formula	space group	functional	result
tetragonal Y2ScMgO	P4/mmm	r2SCAN meta-GGA	ρλ figure of merit along the worst transport axis 20.1 ×10⁻¹⁶ Ω m²
CaY2Cu2	P4/mbm	r2SCAN meta-GGA	ρλ figure of merit along the worst transport axis 23.6 ×10⁻¹⁶ Ω m²
trigonal Ti3O	P312	r2SCAN meta-GGA	ρλ figure of merit along the worst transport axis 45.0 ×10⁻¹⁶ Ω m²
Zr3Zn2Ga	Cmmm	r2SCAN meta-GGA	ρλ figure of merit along the worst transport axis 22.1 ×10⁻¹⁶ Ω m²
tetragonal SrAg9Zn2	I41/amd	r2SCAN meta-GGA	ρλ figure of merit along the worst transport axis 22.1 ×10⁻¹⁶ Ω m²
monoclinic HfFe2Pd8	C2/m	r2SCAN meta-GGA	ρλ figure of merit along the worst transport axis 22.1 ×10⁻¹⁶ Ω m²; degree of spin polarization of the current 33 %
orthorhombic Zr2Cu5Zn5	Pmmm	r2SCAN meta-GGA	ρλ figure of merit along the worst transport axis 21.2 ×10⁻¹⁶ Ω m²
monoclinic MnZn4	C2/m	r2SCAN meta-GGA	ρλ figure of merit along the worst transport axis 18.6 ×10⁻¹⁶ Ω m²